At the DFT (PBEsol) level, CsCaCO3F [P-6m2, #187] shows a lowest zone-center optical phonon frequency (negative if imaginary) of -108.9 cm-1, an orientationally averaged electronic relative permittivity εr,∞ of 2.697, a static refractive index n(0) averaged over directions of 1.642 and an extraordinary minus ordinary refractive index of -0.119.
According to vdW-DF-cx, ZrTa2Pd3Zn6 [Imm2] (remark: doubtful: it includes the strain energy of another functional's geometry) has a heat of formation of -0.25 eV atom⁻¹.
According to DFT (r2SCAN), InAl2P2N [P3m1] has a lowest zone-center optical phonon frequency (negative if imaginary) of 78.01 cm-1, an average κL at 300 K of 30.68 W/(m K), a lattice contribution to the thermal conductivity normal to the c axis at 300 K of 35.46 W/(m K), a c-axis κ_lat at 300 K of 21.13 W/(m K) and an average lattice thermal conductivity of the isotopically pure crystal at 300 K of 30.74 W/(m K).
At the AM05 level, SrPb3S4 [R-3m, #166] shows a mean atomic volume of 26.3 Å³ per atom.
At the DFT-LDA level, Ta2NbWO6 [R3] shows an electronic density of states near the Fermi level (within about 0.4 eV) of 0.581 states/eV per atom.
At the hybrid DFT (HSE06) level, SnCd5S2Te4 [Cm] shows a calculated bandgap energy of 0.00 eV.
At the HSE03 level, TiTaSnSe6 [P3m1] (on the lattice of HfTaSnSe6) shows an electronic density of states near the Fermi level (within about 0.2 eV) of 0.300 states/eV per atom.
At the AM05 level, Ca2La2Ru [P4/mmm, #123] shows an electronic density of states near the Fermi level (within about 0.4 eV) of 0.984 states/eV per atom.
At the DFT (r2SCAN) level, TaTi2CN2 [Cm, #8] shows a magnetic moment of 0.30 μB per atom.
According to PET-OMAD-S (machine-learned potential), LaZn4Ag2 [I4/mmm, #139] (remark: without LO-TO splitting) has a highest Γ-point phonon frequency of 227 cm-1.
At the WC level, KMg4Sb3 [R-3m, #166] (+3% biaxial strain in the (0001) plane, other dimensions held) shows an E(ε) − E(0) of 14.59 meV atom⁻¹ and an average in-plane stress (tensile positive) of 2.383 GPa.
At the PBEsol+U+D3(BJ)-ATM level, LuScCu2O2Se2 [P4mm] shows a calculated direct band gap of 1.754 eV.
According to LDA+SOC, PdIn [Pm-3m] (+1.5% uniaxial strain along [111]) has a mean atomic volume of 16.7 Å³ per atom.
According to DFT (r2SCAN), BaSrTiS4 [P21/m, #11] has a me* of 1.32 mₑ.
In the lab, CuAlTe2 (I-42d) shows a band gap of 2.06 eV (chalcopyrite, 300 K). At the hybrid DFT (HSE06) level, chalcopyrite copper aluminum ditelluride shows a calculated direct band gap of 2.228 eV.
According to DD-RSH-CAM, Cs2AuAs [Cmcm, #63] (+0.75% biaxial strain in the (001) plane) has a calculated direct band gap of 1.948 eV.
According to hybrid DFT (HSE06), SiGe [P63mc] (+0.5% biaxial strain in the (10-10) plane) has a cell parameter along the c axis of 12.93 angstrom, a crystal density of 3.884 g/cc, an average nearest-neighbor distance of 2.403 angstrom, a shortest Ge–neighbor distance in the first coordination shell of 2.403 angstrom, a d_max from Ge to its first coordination shell of 2.429 angstrom and a lattice strain Δd/d0 of the (10-10) planes of -0.215 %.
According to GW (G0W0@PBEsol), Na2ScGaS4 [I-4, #82] has a calculated direct band gap of 4.776 eV.
At the DFT (PBEsol) level, K2CdThTe2S2 [P2/m, #10] shows a mean atomic volume of 31.2 Å³ per atom.
According to SevenNet-l3i5 (machine-learned potential), Y3Al4Ge2 [P-62m, #189] has a mean atomic volume of 20.5 Å³ per atom.
According to DFT-LDA, Zn4Se3Te [Cm, #8] has a calculated direct band gap of 0.861 eV.
According to DFT (PBEsol), NaAgYInI6 [R3] (+1% biaxial strain in the (0001) plane) has a mean atomic volume of 38.2 Å³ per atom.
According to rVV10, Sn2Se3 [C2/m] has a cell parameter a of 7.111 angstrom, a cell length b of 4.110 angstrom, a cell parameter along the c axis of 9.603 angstrom, a crystal density of 5.801 g/cc, an average nearest-neighbor distance of 2.852 angstrom and an average distance between Se and its 3 nearest neighbours of 2.881 angstrom.
According to PET-OMat-S (machine-learned potential), Fe6CoNi2Pd3 [C2/m, #12] has a VRH shear modulus G of 76.45 GPa, a VRH Young's modulus of 197.8 GPa, a highest Γ-point phonon frequency of the simulation cell of 281.9 cm-1, an excess enthalpy over a mechanical mixture of Cmmm Fe2NiPd and Cmmm Fe2CoPd of 0.085 meV atom⁻¹, a νH of 0.294 and a speed of sound (longitudinal, polycrystalline) of 5.360 km s⁻¹.